Calculated properties

When the reaction MoO2(acac)2 → C10H13MoO6* + H* (by C-H scission, on the surface's metal atoms; MoO2(acac)2 = bis(acetylacetonato)dioxomolybdenum) on bare TiN(100) (1.78 nm² cell) is calculated with r²SCAN+rVV10 (remark: not checked against measurements), the ΔE_rxn (separated reactants → adsorbed products) is -5.29 eV.
We ran r²SCAN+rVV10 on the reaction Ru(EtCp)* + H2 → RuH(EtCp)* + H* (with that H on an atom that held the fragment) on amorphous Si3N4 with 4.3 NH2 and 4.3 NH per nm², carrying the product of N-H* + Ru(EtCp)(NC4H4) → N-Ru(EtCp)* + pyrrole (lateral cell area: 1.16 nm²) (remark: not checked against measurements; its edge-sharing tetrahedra may be unusually reactive; one patch of a glass that a learned potential made; the precursor's own reaction is doubtful; the slab has a lower form) and found that its ΔE_rxn (separated reactants → adsorbed products) is -0.30 eV.
We ran HSE06-D3(BJ)//r²SCAN+rVV10 on the reaction C3H9OSi* + H* → C3H10OSi at a full inhibitor layer of (dimethylamino)trimethylsilane (bound by SiMe3(NMe2) + H* → SiC3H9* + C2H7N; 3.1 per nm²) on surface-hydroxylated (-111)-oriented monoclinic HfO2 carrying 2.3 terminally bound and 2.3 bridged OH per nm² (lateral cell area: 1.31 nm²) (remark: r2SCAN+rVV10 missed its lab check on layers' densities and losses) and found that its energy change of reaction, with the products still adsorbed is 0.71 eV, its reaction energy to the separated products is 2.09 eV and its desorption energy of the gaseous by-product is 1.38 eV.
When the reaction HfCp(NMe2)3 → Hf(NMe2)3* + C5H5* (HfCp(NMe2)3 = (cyclopentadienyl)tris(dimethylamido)hafnium) on Cu(100) (clean surface) (lateral cell area: 1.01 nm²) is calculated with RPBE//r²SCAN+rVV10 (remark: not checked against measurements), the ΔE_rxn (separated reactants → adsorbed products) is 1.22 eV.
When the reaction Mo(CO)6 → Mo(CO)5* + CO at a full inhibitor layer of octylphosphonic acid (bound by OctPO3H2 + OH* → PC8H18O3* + H2O; 4.1 per nm²), less one molecule per cell, on amorphous SiO2 with 4.1 OH per 100 Å² of surface (lateral cell area: 1.45 nm²) is calculated with HSE06-D3(BJ)//r²SCAN+rVV10 (remark: not checked against measurements; one patch of a glass that a learned potential made; the reference layer relaxed to a lower form; the slab has a lower form), the ΔE_rxn (separated reactants → adsorbed products) is 0.96 eV.
We ran r²SCAN+rVV10 on the reaction Ru(tmm)(CO)3 → Ru(tmm)(CO)2* + CO (Ru(tmm)(CO)3 = tricarbonyl(trimethylenemethane)ruthenium) at a full inhibitor layer of ethanol (bound by EtOH + OH* → C2H5O* + H2O; 3.4 per nm²) on amorphous MoO3 with an OH density of 4.1 nm⁻², as a model of native Mo oxide (lateral cell area: 1.46 nm²) (remark: not checked against measurements; a structure isn't fully relaxed; one patch of a glass that a learned potential made) and found that its ΔE_rxn (separated reactants → adsorbed products) is 0.50 eV and its ΔE, separated reactants → separated products is 0.72 eV.
When the reaction C4H11O3Si* + H2 → Si(nBu)(OH)3 + H* at a full inhibitor layer of butyltrihydroxysilane (bound by Si(nBu)(OH)3 → SiC4H11O3* + ½ H2; 5.1 per nm²) on bare Ru(0001) (1.57 nm² cell) is calculated with optB88-vdW//r²SCAN+rVV10 (remark: r2SCAN+rVV10 missed its lab check on layers' densities and losses; other bonds change too), the ΔE_rxn (separated reactants → adsorbed products) is 0.34 eV, the ΔE, separated reactants → separated products is 1.82 eV and the desorption energy of the gaseous by-product is 1.48 eV.
When the reaction MoOF4 → MoOF3* + F* at a full inhibitor layer of butanethiol (bound by BuSH → C4H9S* + ½ H2; 6.1 per nm²) on bare W(110) (1.48 nm² cell) is calculated with r²SCAN+rVV10 (remark: not checked against measurements), the ΔE_rxn (separated reactants → adsorbed products) is -2.60 eV.
When the reaction C2H5S* → C2H5* + S* at a full inhibitor layer of diethyl disulfide (bound by Et2S2 → 2 C2H5S*; 2.6 per nm²) on Mo(110) (clean surface) (lateral cell area: 1.54 nm²) is calculated with RPBE//r²SCAN+rVV10 (remark: r2SCAN+rVV10 missed its lab check on layers' densities and losses; the products may lie far above their lowest places), the energy change of reaction, with the products still adsorbed is -0.24 eV.